Crystal	Space group	Functional	Gap slope with pressure [meV/GPa]	Calculated gap slope with log volume [eV]	Calculated least direct gap slope with log volume [eV]	Hydrostatic bulk modulus [GPa]
BiTa7O19	P6322	r2SCAN meta-GGA	4.9	-1.00	-1.90	206
BaP3	C2/m	r2SCAN meta-GGA	-49.7	2.23	1.90	44.9